Simulation summary

[hybrid DFT (HSE06)] Pb₄La₄Th₅O₂₀ (Cmcm): calculated E_gap = 2.81 eV
[hybrid DFT (HSE06)] La₅Al₃Ti₃O₁₈ (P1̄): calculated E_gap = 4.28 eV
[hybrid DFT (HSE06)] MgNiGa₂(BO₃)₄ (P1̄): calculated E_gap = 1.76 eV
[hybrid DFT (HSE06)] Na₂MgGeO₄ (C222₁): calculated E_gap = 5.00 eV
[G0W0 with spin-orbit coupling] Al₂GeS₄ (P3̄m1): calculated E_gap = 2.34 eV
[hybrid DFT (HSE06)] AcAsS (C2/m): calculated E_gap = 0.99 eV
[hybrid DFT (HSE06)] GaTeCl (Pnnm): calculated E_gap = 3.08 eV
[hybrid DFT (HSE06)] La₂₃EuCu₂₃ZnBi₃₂ (P1): calculated E_gap = 0.57 eV
[DD-r²SCANH with spin-orbit coupling] Na7Cu3HgP4 (P1): calculated E_gap = 1.18 eV
[r²SCAN0] Ba₂₆HfCO₂₆ (Fm3̄m): calculated E_gap = 1.81 eV
[hybrid DFT (HSE06)] Li₂SbAsO₄F₄ (P1̄): calculated E_gap = 4.34 eV
[hybrid DFT (HSE06)] BiMgSbO₆ (P321): calculated E_gap = 1.86 eV
[r²SCANh] Ca₁₁HfC₂₄ (C2/m): calculated E_gap = 1.10 eV
[r²SCAN+rVV10] VTc₂Ge (Fm3̄m): calculated E_gap = 0.00 eV
[hybrid DFT (HSE06)] Na₈CaZnW₂N₈ (C2): calculated E_gap = 2.79 eV
[hybrid DFT (HSE06)] VSiN₃ (P3̄m1): calculated E_gap = 1.25 eV
[r²SCAN+rVV10] GeSi₁₁C₁₂ (Pm): calculated E_gap = 2.54 eV
[DFT (r2SCAN)] ThFe₂B₂ (Fddd): calculated E_gap = 0.00 eV
[hybrid DFT (HSE06)] ZnGe₂I₆ (Cm): calculated E_gap = 2.75 eV
[DFT (r2SCAN)] Al2TaMo2N6 (Cmcm): calculated E_gap = 0.00 eV
[DFT (r2SCAN)] ordered Cs₀.₅Na₀.₅Ca₃SiAs (P2/m): calculated E_gap = 1.00 eV
[DD-r²SCANH] monoclinic sodium hexafluoroscandate: calculated E_gap = 13.35 eV
[hybrid DFT (HSE06)] Li₂SbF₅ (Cm): calculated E_gap = 6.55 eV
[hybrid DFT (HSE06)] Ge2P2Se6 (R-3): calculated E_gap = 1.57 eV